Computed values

ZnRh2Nb (I4/mmm, no. 139) by HSE06 -> density of states within about 0.2 eV of the Fermi energy 0.275 states/eV per atom, ⟨v_F⟩ 7.102 10⁵ m/s, arithmetic mean of the Voigt and Reuss shear moduli 90.34 GPa, isotropic Young's modulus in the Voigt–Reuss–Hill (VRH) scheme 239.7 GPa, elastic constant C11 296.7 GPa, elastic constant C12 182.4 GPa
AlB2-type TaB2 (P6/mmm, no. 191), ε_biax = +2.4% in the (10-10) plane, all other strains zero by SCAN -> density of states within about 0.2 eV of the Fermi energy 0.353 states/eV per atom, ⟨v_F⟩ 8.575 10⁵ m/s, strain energy 22.82 meV atom⁻¹, average in-plane normal stress (+ tensile, − compressive) 16.28 GPa
SnHfS2Te2 (P3m1, no. 156) by LDA -> density of states within about 0.2 eV of the Fermi energy 0.226 states/eV per atom
BaN2 (I4/mmm, no. 139) by r²SCAN -> density of states within about 0.2 eV of the Fermi energy 0.567 states/eV per atom, ⟨v_F⟩ 5.371 10⁵ m/s, unscreened plasma energy averaged over polarisation directions 5.077 eV, bare in-plane plasma frequency ω_p,ab 4.279 eV, c-axis Drude plasma frequency 6.379 eV, product of resistivity and electron mean free path, averaged over directions 11.19 10⁻¹⁶ Ω m²
ScZrN (P-6m2) by PBEsol -> density of states within about 0.2 eV of the Fermi energy 0.364 states/eV per atom
AlTi2Si (P4/mmm, no. 123) by r²SCAN -> density of states within about 0.2 eV of the Fermi energy 0.579 states/eV per atom, ⟨v_F⟩ 5.202 10⁵ m/s
Bi2InGa (R3m, no. 160) by vdW-DF3-opt1 -> density of states within about 0.2 eV of the Fermi energy 0.144 states/eV per atom
Mn4ZrHf (F-43m, no. 216) by PBEsol+SOC -> density of states within about 0.2 eV of the Fermi energy 1.080 states/eV per atom, maximum site-projected spin moment 0.775 μB, magnitude of the largest atomic orbital magnetic moment 0.010 μB
Pt3Cu (P4/mmm), on the lattice of Au3Cu by TPSS -> density of states within about 0.2 eV of the Fermi energy 1.679 states/eV per atom, ⟨v_F⟩ 2.701 10⁵ m/s
Ti2N (P-31m, no. 162) by LDA -> density of states within about 0.2 eV of the Fermi energy 0.820 states/eV per atom
TlAg2 (Cm, no. 8) by r²SCAN -> density of states within about 0.2 eV of the Fermi energy 0.382 states/eV per atom
TiHf2N (P63/mmc, no. 194) by HSE12s -> density of states within about 0.2 eV of the Fermi energy 0.461 states/eV per atom